Calculated properties

When Te replacing Sb in ordered AlAs$_{0.2}$Sb$_{0.8}$ [I$\bar{4}$, tetragonal] (1 out of 16) is calculated with HSE06 (remark: doubtful: the k-mesh, or the interpolation on it, may be too coarse), the theoretical largest E$_{g}$ near the Fermi energy is 1.694 eV.